Computed values

When Pt_6 cluster on the clean TiN(100) surface (lowest total energy among the structures sampled, no cluster-surface reaction) is calculated with DFT-PBEsol (remark: the same calculation in r2SCAN+rVV10 missed its lab check; a larger cell may hold a lower, longer shape), the binding energy per atom against isolated adatoms (positive if bound) is 1.06 eV, the energy to detach one atom as an isolated adatom is 1.79 eV, the energy per atom relative to the bulk metal is 1.03 eV, the energy to split into adsorbed clusters of 4 and 2 atoms is 1.78 eV and the energy to split into adsorbed clusters of 3 and 3 atoms is 1.40 eV. When W impurity at the fcc Cu Σ9 (221)[1-10] symmetric tilt GB (substituted for Cu, areal solute concentration 1.3 atoms/nm²) is calculated with LAK + Landauer transport (remark: the same calculation in r2SCAN missed its lab check on pure metals' clean boundaries; may not be converged), the specific resistance added to the clean boundary's is 0.368 fΩ m², the specific resistance is 0.622 fΩ m², the mean electron reflection probability is 41.4 % and the Landauer conductance per area is 0.6660 ×10¹⁵ S/m². We ran DFT-r2SCAN on an H atom (neighbours Ga at 1.62 Å (which has 3 O), In at 2.21 Å (5 O); nearest O at 2.58 and 2.97 Å) at an O vacancy holding one H (charge +1; as H on metal; the missing O was bonded to 2 In and 1 Ga; nearest metals Ga at 1.8 Å, In at 2.2 Å, In at 3.0 Å, Ga at 3.7 Å and Ga at 3.7 Å) in amorphous InGaZnO$_{4}$ (a-InGaZnO$_{4}$) (remark: such values missed their lab check, which had only other elements; a learned potential made the glass) and found that its quadrupole coupling C_Q of ²H is 0.060 MHz and its field-gradient asymmetry η is 0.35. When chromium in an interstitial position in Si (charge state +1, 5 unpaired electrons, free-carrier scattering neglected, defect concentration 1 × 10²⁰ cm⁻³) is calculated with r²SCAN + T-matrix and Boltzmann transport (remark: this method missed its lab check on dopants that give free carriers; leaves out scattering by the defect's spin or reorientation), the lattice thermal conductivity at 200 K is 131 W/(m K), the lattice thermal conductivity at 400 K is 66.8 W/(m K) and the lattice thermal conductivity at 600 K is 46.2 W/(m K). We ran r²SCAN-D4//ωB97X-D3(BJ) on gaseous Se(vinyl)Cl (name: chloro(vinyl)selenium) (remark: not checked against measurements) and found that its vertical ionization energy is 8.45 eV, its adiabatic ionization energy is 8.37 eV, its vertical electron affinity is 0.44 eV, its adiabatic electron affinity is 1.81 eV and its anion vertical detachment energy is 2.99 eV. We ran RPBE on rescaled r²SCAN geometries on a free-standing [001] nanowire (d = 0.48 nm) of Ni2 Si1 (space group Pnma, No. 62) (Ni$_{8}$Si$_{4}$ per period, 12 atoms in total) (remark: not checked against measurements) and found that its excess energy over the bulk crystal (0 K) is 1.061 eV/atom and its excess energy per nominal surface area (0 K) is 1.85 J/m². We ran rev-vdW-DF2 on r²SCAN+rVV10 geometries on the reaction Si-O + NH3 → Si-NH2 + H-O of one molecule with one Si-O bond in Si$_{28}$B$_{6}$P$_{4}$O$_{75}$ model of BPSG with three B and two P for every 14 Si (one bond chosen as representative, 1.61 Å long, coordination 4 O at the attacked Si and 2 Si at the leaving O, angle at that O 150°) (remark: not checked against measurements; the glass is a bond-switching model; other bonds change too) and found that its energy of the molecule beside the bond before it reacts (relative to the free gas and the empty glass) is -0.28 eV. We ran ωB97M-V//ωB97X-D3(BJ) on gaseous GaCl(NEtMe) (name: chloro(ethylmethylamido)gallium) (remark: not checked against measurements; the ion is at best metastable) and found that its adiabatic ionization energy is 6.91 eV. When one K atom on free-standing monolayer 1T-PtS2 with two S vacancies, one in each face and as close as they can be (where it lands) is calculated with r²SCAN+rVV10, the Bader charge of K is 0.89 e, the Hirshfeld moment of K is 0.01 μB, the net spin moment is 1 μB and the shortest K-Pt distance is 3.40 Å. We ran rev-vdW-DF2 on Ga in place of one Co atom 0.2 Å below the Al/Co-terminated CoAl(110) surface (remark: this method missed its lab check on pure metals) and found that its substitution energy (Ga taken from gaseous GaH3 minus 3/2 H2, Co returned to ferromagnetic solid Co) is -1.70 eV and its segregation energy (from the like site 4.1 Å deep, negative if this site is favored) is -2.29 eV. We ran DFT-r2SCAN on antipolar orthorhombic (Pbca) ZrO$_{2}$ with Mo on 12.5% of the cation sites and charge-compensating vacancies on 6.25% of the cation sites (no applied stress, one SQS realization with cell contents Zr$_{26}$Mo$_{4}$O$_{64}$) (remark: not checked against measurements) and found that its shortest edge of the pseudocubic cell is 4.996 Å, its middle edge of the pseudocubic cell is 5.089 Å and its longest edge of the pseudocubic cell is 5.251 Å. We ran rev-vdW-DF2//PBE0-D3(BJ) on the gas-phase reaction SiH2F2 → SiHF2 + H (remark: not checked against measurements) and found that its reaction enthalpy at 298 K is 386.6 kJ/mol. We ran RPBE on asymmetric coincidence-site-lattice GB in bcc Mo, Σ = 75, 52.2°, (3 -4 0)/(2 -11 10), with F interstitial (site at rank 41 of 129 in descending stability according to a machine-learned interatomic potential, solute atoms per area 0.67 nm⁻²) (remark: not checked against measurements; it moved off that site as it relaxed) and found that its segregation energy from its most stable site in bulk Mo (negative if bound) is -2.15 eV. We ran PW6B95-D3(BJ)//ωB97X-D3(BJ) on the gas-phase reaction Mo(CO)5 + B(OH)(OSiH3)2 → MoH(OB(OSiH3)2)(CO)5 (second reactant: a molecular model of boron's hydroxyl; surface modeled: silica) (remark: not checked against measurements) and found that its activation enthalpy at 298 K (from separated reactants, singlet path) is 86.8 kJ/mol. When CH$_{2}$C(CH)OH* on Ru(0001) is calculated with optB88-vdW//rev-vdW-DF2 (remark: the same calculation in rev-vdW-DF2 missed its lab check), the formation energy (against CH4(g), H2O(g) and H2(g)) is 2.57 eV. We ran scalar-relativistic MP2 on the neon–antimony neutral-atom pair in isolation (CM-frame energies, classical scattering off the repulsive wall of the lowest electronic state found) (remark: not checked against measurements) and found that its momentum-transfer cross section (at 100 eV) is 3.46 Å², its momentum-transfer cross section (at 300 eV) is 2.09 Å², its momentum-transfer cross section (at 1000 eV) is 1.02 Å² and its momentum-transfer cross section (at 3000 eV) is 0.478 Å². We ran r²SCAN+rVV10 on polar orthorhombic (Pca21) ZrO2 with Mg on 3.12% of the cation sites and compensating vacancies on 1.56% of the O sites ((111) film at +3% biaxial strain, one quasi-random Zr31MgO63 cell) (remark: not checked against measurements; the polar phase is strongly distorted) and found that its lattice constant a is 5.326 Å, its lattice constant b is 5.125 Å and its lattice constant c is 5.131 Å. When the gas-phase dissociation GeMe3(NMe2) → GeMe2(NMe2) + CH3 is calculated with ωB97M-V//ωB97X-D3(BJ) (remark: not checked against measurements), the bond dissociation energy at 0 K is 3.30 eV. We ran transition-state theory on ωB97M(2)//PBE0-D3(BJ) on the gas-phase reaction Y(NEt2)3 → YH(NEt2)2 + EtN=CHMe (remark: not checked against measurements; the saddle lies below the separated products) and found that its log10 of the high-pressure rate constant in s⁻¹ (200 °C) is 0.7, its log10 of the high-pressure rate constant in s⁻¹ (300 °C) is 4.4 and its log10 of the high-pressure rate constant in s⁻¹ (400 °C) is 6.2. We ran PBE0-D3(BJ) on r²SCAN+rVV10 geometries on one Xe atom in fluorosilicate glass (SiOF) with 7 atomic percent fluorine (model composition Si$_{36}$F$_{8}$O$_{68}$) (diffusion bottleneck in one simulation cell, ring of 10 Si + 10 O, center 1.17 Å from the nearest unperturbed host atom, closest contact d(Xe–F) = 2.80 Å) (remark: not checked against measurements; the glass is a bond-switching model) and found that its barrier to permeation (highest point of the easiest path through the glass, relative to the free gas) is 1.96 eV and its barrier to diffusion (highest point of the easiest path through the glass, relative to the lowest site) is 2.25 eV. We ran PBE0-D3(BJ)/SMD//B3LYP-D4 with no outer waters and a literature proton hydration energy on the aqueous half-reaction [Sn(OH)2(H2O)4]²⁺ + 2 e⁻ ⇌ [Sn(OH)2(H2O)] + 3 H2O (remark: the same calculation in ωB97M-V/SMD missed its lab check; the method's mean absolute error on like measurements is 0.38 V) and found that its standard reduction potential vs SHE is 0.48 V. We ran ωB97M-V//ωB97X-D3(BJ) on the gas-phase dissociation InMe(dmae)⁻ → InMe + dmae⁻ (dmae: 2-dimethylaminoethoxo) (remark: not checked against measurements) and found that its dissociation energy at 0 K is 1.97 eV. We ran B2GP-PLYP-D3(BJ)//ωB97X-D3(BJ) on the gas-phase dissociative electron attachment e⁻ + In(MeCp)Me → In(MeCp) + CH3⁻ (remark: not checked against measurements) and found that its thermochemical threshold energy at 0 K is 0.18 eV. When H$_{3}$O⁺-assisted Si–N scission of Si(OSiH$_{3}$)$_{2}$(OH)-NHSiH$_{3}$ (SiON cluster model) by HF in water (extra explicit H2O: 3, etchant: 1 mol/L, preassociated, mechanism: associative) is calculated with ωB97M-V/C-PCM//B3LYP-D4 (remark: this method missed its lab check), the Gibbs energy of the reactant complex relative to the separated reactants (25 °C) is 9.2 kJ/mol, the Gibbs energy of the first transition state relative to the separated reactants (Si-F forms and H transfer, 25 °C) is 23.1 kJ/mol, the Gibbs energy of the intermediate relative to the separated reactants (adduct, 25 °C) is -6.6 kJ/mol, the Gibbs energy of the second transition state relative to the separated reactants (Si-N breaks, 25 °C) is 6.9 kJ/mol and the Gibbs energy of the product complex relative to the separated reactants (25 °C) is -64.3 kJ/mol. When gaseous NbCl5 (partial pressure 10 Pa in 100 Pa of N$_{2}$) is calculated with unimolecular rate theory on PBE0-D3(BJ) (remark: the same calculation in ωB97M-V missed its lab check on main-group rates), the log10 of an upper bound on the total one-step unimolecular decomposition rate in s⁻¹ (100 °C) is -21.8, the log10 of an upper bound on the total one-step unimolecular decomposition rate in s⁻¹ (200 °C) is -13.6, the log10 of an upper bound on the total one-step unimolecular decomposition rate in s⁻¹ (300 °C) is -8.3, the log10 of an upper bound on the total one-step unimolecular decomposition rate in s⁻¹ (400 °C) is -4.9 and the temperature at which an upper bound on the total one-step unimolecular decomposition rate reaches 0.01 s⁻¹ is 525 °C. When (Er, Ta) co-doped anatase TiO$_{2}$ (1 Er_Ti + 1 Ta_Ti in 8 f.u.) (lowest-energy configuration found, zero stress, space group P1) is calculated with r²SCAN+rVV10 (remark: not checked against measurements; 4f levels left out), the calculated band gap is 2.50 eV. We ran r²SCAN ΔSCF on r²SCAN+rVV10 geometries on an O atom (in C6H17HfN2O2; bonded to H, O and Hf; donating an H bond to O) of the adsorbed product of the step O-Hf(NEtMe)3* + H2O2 → O-Hf(NEtMe)2(OOH)* + HNEtMe (earlier: Hf(NEtMe)4 binds at O-H and loses NEtMe as HNEtMe) on α-cristobalite SiO2(101) with 4.9 single silanols per nm² (coverage 0.61 per nm²) (remark: its lab check passed, but had no case like this; the product may have lower forms) and found that its initial-state part of the O 1s shift (relative to the substrate's own line) is 1.54 eV. When gaseous TiMe (name: methyltitanium) is calculated with ωB97X-D3(BJ), the Hirshfeld charge on the Ti atom is 0.27 e, the Hirshfeld charge on the methyl ligand is -0.28 e, the Hirshfeld spin population on the Ti atom is 2.95 and the Hirshfeld spin population on the methyl ligand is 0.05. When the decomposition of surface-bound BH$_{3}$ to surface-bound BH$_{2}$ and hydrogen adatom on Rh(211) is calculated with RPBE//rev-vdW-DF2 (remark: not checked against measurements), the reaction energy (each species adsorbed separately) is -0.34 eV. When a strontium substitutional on hafnium in m-HfO$_{2}$ (spin state with total moment 2 μB for defect charge +2 and 1 μB for defect charge +1, metastable form of the defect at charge +2) is calculated with DFT-HSE06 (remark: from an extrapolated curve; such barriers missed their lab check, and real ones can be far lower), the classical capture barrier from the configuration-coordinate curves (electron capture at charge +2) is 2.48 eV. We ran binary-encounter-Bethe (BEB) theory on Hartree-Fock orbitals with an ωB97M-V threshold on gaseous GeF2Cl2 (name: dichlorodifluorogermane) and found that its peak total electron-impact ionization cross section is 9.54 Å². When Cu4 Si2 Zr3 (space group P-62m, No. 189) (cell and coordinates from the r²SCAN meta-GGA) is calculated with DFT-PBEsol, the ballistic conductance per area (across the (0001) plane) is 0.226 ×10¹⁵ S/m², the ballistic conductance per area (across the (10-10) plane) is 0.226 ×10¹⁵ S/m², the ballistic conductance per area (across the (11-20) plane) is 0.224 ×10¹⁵ S/m² and the ballistic conductance per area (across the (10-11) plane) is 0.238 ×10¹⁵ S/m².